Computed values

FrTlCl3 (space group Fm-3m, no. 225), (110) face, 11.7 Å film / HISS / calculated smallest direct gap 2.261 eV
MgLu2TiO6 (space group P2_1/c, no. 14), neutral Li interstitial (Li_i), 40-atom cell / r²SCAN50 / calculated gap between filled and empty levels 5.076 eV / net spin moment of the cell 1 μB / largest spin moment on one atom 0.737 μB